| crystal | symmetry | system | theory | remark | defect–dislocation binding energy for q = -1, positive for attraction [eV] |
|---|---|---|---|---|---|
| InP (indium monophosphide) | F$\bar{4}$3m | C_P at the P core of the 30° Shockley partial dislocation, Burgers vector 1/6⟨112⟩, line along ⟨110⟩, glide plane (111), core structure: glide set, with its core atoms paired along the line, one defect per 16.7 Å of line | r2SCAN meta-GGA | this method missed its lab check in Si; includes the potential of a charged line, which depends on the cell | 0.37 |